Computed values

Within rev-vdW-DF2//r2SCAN+rVV10, the reaction Hf* + pyridine(g) → Hf(py)* (py = pyridine) at a top Hf atom (originally bonded to 6 F) on HfF4(100) (1.52 nm² cell) (remark: not checked against measurements) is found to have a reaction energy for uptake of the ligand of -1.66 eV.

a bilayer of WSSe (S-W-Se from the bottom) on MoSe2 in AbA BcB stacking (sites lettered from the bottom, anions in capitals, strained to a common lattice) was studied in optB86b-vdW (remark: not checked against measurements), where its computed band gap Eg equals 1.10 eV.